First-principles data

| Compound | System | Theory | Remark | ¹⁷O NMR quadrupolar coupling parameter C_Q [MHz] |
|---|---|---|---|---|
| underdense amorphous InGaZnO4 of density 4.75 g/cm³ | O atom (bonded to 1 Ga and 2 Zn at 1.82 to 1.94 Å), melt-quench model no. 8, without defects | LAK on r2SCAN geometries | such values missed their lab check; a learned potential made the glass | 3.54 |